We ran DFT (PBE) on AgCd in No. 123 and found that its Debye temperature (elastic) is 155.2 K. We ran DFT-LDA on Co in Fm-3m and found that its Debye temperature (elastic) is 546.7 K. Measurements on Co (Fm-3m) find a Debye temperature of 410 K (cubic). When In2GaPSb2 in Imm2 is calculated with DFT (PBE) (remark: doubtful), the Debye temperature (elastic) is 230.0 K. We ran DFT (r2SCAN) on SnSF2 in P4/mmm and found that its Debye temperature (elastic) is 382.6 K. We ran DFT (PBE) on ScInN₂ in No. 129 and found that its Debye temperature (elastic) is 601.4 K. When KAg₂Cl₃ in No. 71 is calculated with DFT (PBEsol), the Debye temperature (elastic) is 147.2 K. When ScGa₄AlN₆ in No. 8 is calculated with DFT (PBE), the Debye temperature (elastic) is 598.1 K. When GeSi7 in P-4m2 is calculated with DFT (r2SCAN), the Debye temperature (elastic) is 600.4 K. We ran DFT (PBEsol) on TaNbC2 in P-3m1 and found that its Debye temperature (elastic) is 586.0 K. We ran DFT (PBEsol) on AlB2-type YB₂ in No. 191 and found that its Debye temperature (elastic) is 801.6 K. We ran DFT (PBE) on SnGeSi₆ in No. 160 and found that its Debye temperature (elastic) is 460.2 K. We ran AM05 on Mg₂TiSiO₆ in No. 8 and found that its Debye temperature (elastic) is 639.2 K. We ran PET-MAD-S 1.6 (machine-learned potential) on GeSi₄C₅ in No. 8 and found that its Debye temperature (elastic) is 996.0 K. We ran DFT (PBEsol) on CsLaTe₂ in No. 166 and found that its Debye temperature (elastic) is 158.2 K. We ran DFT (PBEsol) on Ce₃HfO₈ in No. 12 and found that its Debye temperature (elastic) is 467.2 K. We ran rigid-ion Morse (force field) on Mg₃ZnO₄ in No. 65 and found that its Debye temperature (elastic) is 754.3 K.